Task: estimate the DFT (r2SCAN) result for an O atom (bonded to 2 Ga and 1 Zn; 2.75 Å from the defect) at an O vacancy holding two H (charge 0; as two H on metals; the missing O was bonded to 1 In, 1 Ga and 2 Zn; nearest metals Ga at 1.9 Å, Zn at 2.2 Å, In at 2.4 Å, Zn at 2.5 Å and Ga at 3.5 Å) in amorphous InGaZnO4 (cooled at 3 K/ps) (remark: such values missed their lab check; a learned potential made the glass).
Answer: oxygen-17 quadrupolar coupling C_Q 4.59 MHz and EFG tensor asymmetry 0.69

Q: What does r2SCAN+rVV10 give for HCl adsorbed on β-Si3N4(0001) with 6.0 Cl and 6.0 NH per nm² (coverage 0.67 per nm², intact)?
A: The shortest H-bond length, Cl-H···Cl, measured from the adsorbate's H to the acceptor Cl is 2.53 Å and the largest Cl-H bond length change upon adsorption is 0.007 Å.

Task: estimate the PBEsol on HSE06 geometries result for Sb on the Zr site (Sb_Zr) in baddeleyite (zirconium(IV) oxide) (charge 0, spin 1/2, about C1 symmetry, nucleus: Zr with 7 O at 2.05 to 2.28 Å, 3.89 Å from the atom with the most spin) (remark: this charge is never the stable one).
Answer: quadrupole interaction constant eQV_zz/h for zirconium-91 -21.1 MHz and atomic spin population (Voronoi partitioning) 0.013 electrons

Q: What does DFT (r2SCAN) give for a Ga atom (bonded to 4 O; 2.99 Å from the defect) at an O vacancy holding one H (charge +1; as H on metal; the missing O was bonded to 2 In and 1 Ga; nearest metals In at 2.0 Å, In at 2.1 Å, Ga at 3.0 Å, In at 3.3 Å and Zn at 3.3 Å) in amorphous multicomponent oxide with In, Ga and Zn cations in a mole ratio of 1:2:1 (remark: not checked against measurements; a learned potential made the glass; without the cell's charged background, about 0.2 eV higher per unit of positive charge; with the core hole its sign may differ)?
A: The initial-state chemical shift of the Ga 1s binding energy from its mean in the defect-free film is 0.48 eV and the Ga 1s binding energy shift in the initial-state approximation, relative to the same atom without the defect is 0.43 eV.

Task: estimate the optB88-vdW//rev-vdW-DF2 result for the reaction TiCpCl* → Ti(Cp)* + Cl* on Si-terminated TiSi(210) (axes b < c < a) (remark: this method puts whole depositions too far uphill).
Answer: ΔE of reaction with adsorbates at infinite separation 0.95 eV

Q: What does PBEsol ΔSCF on r2SCAN+rVV10 geometries give for an O atom (bonded to C, and to W of the surface) of intact adsorbed tricarbonyl(2,3-dimethylbutadiene)ruthenium on clean W(110) (adsorbate coverage of 0.88 per nm²) (remark: not checked against measurements; at best metastable, as a reacted form is lower)?
A: The O 1s XPS chemical shift with respect to O bound to C in gas-phase Ru(DMBD)(CO)3, aligned to the vacuum level by adding the adsorbate-free surface's work function is -3.34 eV.

Q: What does DD-RSH-CAM give for B at an interstitial site (B_i) in diamond-cubic germanium?
A: The minimum B–Ge interatomic distance in charge state -1 is 2.00 Å.

Task: estimate the PBE0-D3(BJ) result for the gas-phase reaction NCl2 → NCl + Cl.
Answer: d(N-Cl) to the leaving ligand in the reactant 1.685 Å, total Wiberg-Mayer bond order to the leaving ligand 1.19, reciprocal of the compliance constant of the bond that breaks 298 N/m, total Bader charge of the departing ligand in the reactant complex 0.12 e and bond snapping energy (electronic, unrelaxed fragments) 209 kJ/mol

Task: estimate the optB88-vdW//rev-vdW-DF2 result for the reaction Mo(N(CH3)2)4* → Mo(CH3NCH2)(N(CH3)2)3* + H* on Si-terminated tetragonal MoSi2(112) precovered with 15.7 Si per nm² (simulation cell of 1.65 nm² in the surface plane) (remark: the same calculation in rev-vdW-DF2 missed its lab check on clean surfaces' barriers; the barrier may be too high, as the path starts above the reactants' lowest state; the layer rearranges into a lower form than its reference; the search may have missed a lower arrangement of the layer; the layer is metastable; the clean surface's value is doubtful; it binds differently on the clean surface).
Answer: coverage-induced shift of the transition-state energy from its clean-surface value, both relative to the gas phase -1.28 eV

Task: estimate the r2SCAN with semicore states result for an O atom (bonded to 3 Ga at 1.83 to 2.04 Å) in amorphous multicomponent oxide with In, Ga and Zn cations in a mole ratio of 1:3:2 (pristine, quenched model 3) (remark: such values missed their lab check; a learned potential made the glass).
Answer: oxygen-17 quadrupolar coupling C_Q 4.45 MHz

Task: estimate the transition-state theory on HSE06-D3(BJ)//r2SCAN+rVV10 result for the reaction aniline → NHPh* + H* (by N-H scission) on bare noncrystalline Al2O3 (surface cell area 1.11 nm², p = 10 Pa) (remark: r2SCAN+rVV10 missed its lab check on sticking probabilities; one patch of a glass that a learned potential made; the product can fall back, so it assumes a further step that takes 1 s).
Answer: log10 of the net rate per site in s⁻¹ at 150 °C, ignoring competing reactions 1.0, log10 of the net rate per site in s⁻¹ at 250 °C, ignoring competing reactions 0.9, log10 of the net rate per site in s⁻¹ at 350 °C, ignoring competing reactions 0.7 and log10 of the net rate per site in s⁻¹ at 450 °C, ignoring competing reactions -0.8

Task: estimate the DFT (r2SCAN) result for interstitial O near the interface of amorphous HfO2 on amorphous In3GaZn2O8 (1.8 Å into the amorphous In3GaZn2O8 from interface 1, bonded to 1 Hf + 1 In + 1 O at charge +2, bonded to 2 Hf + 1 Zn at charge -2) (remark: one site in one model; its depth differs with its charge; the same calculation in HSE06 missed its lab check).
Answer: effective correlation energy U_eff at charge state 0 1.30 eV and effective correlation energy U_eff at charge state -1 -0.37 eV